Computed values

Zn2Pt3 [R-3m] | PET-OMat-S (machine-learned potential) | bulk modulus B 158 GPa
Rb2SbSeCl5 [I4mm, no. 107] | PET-MAD-S 1.6 (machine-learned potential) | bulk modulus B 14 GPa